First-principles data

single Cu adatom at a densely packed step edge of Nb(110) by transition-state theory on r²SCAN+rVV10 with PBEsol's prefactor (remark: this method missed its lab check on barriers; the program warned about an electronic state; the slab's magnetism may be an artefact) → hopping rate per path for step descent at 25 °C 18 s⁻¹, hopping rate per path for step descent at 100 °C 2800 s⁻¹, hopping rate per path for step descent at 250 °C 910000 s⁻¹, hopping rate per path for step descent at 400 °C 2.3e+07 s⁻¹